DFT results

| Compound | Case | Theory | Remark | Saddle-point energy relative to the isolated reactants [eV] | Reaction barrier from the adsorbed state [eV] | ΔE_TS = E_TS(with inhibitor) − E_TS(without inhibitor), best site on each surface [eV] | Reaction energy to the adsorbed products, relative to the separated reactants [eV] |
|---|---|---|---|---|---|---|---|
| amorphous SiO₂ surface with an OH density of 4.1 nm⁻² | reaction O-H* + Ru(cymene)(chd) → O-Ru(cymene)(chd·H)* (Ru(cymene)(chd) = (1,3-cyclohexadiene)(p-cymene)ruthenium) at a full inhibitor layer of (dimethylamino)trimethylsilane (bound by SiMe3(NMe2) + H* → SiC3H9* + C2H7N; 2.8 per nm²), 1.45 nm² cell | HSE06-D3(BJ)//r2SCAN+rVV10 | not checked against measurements; a spectator ligand has slipped on or left its metal; one patch of a glass that a learned potential made; the slab has a lower form | 2.55 | 3.28 | 3.20 | 1.51 |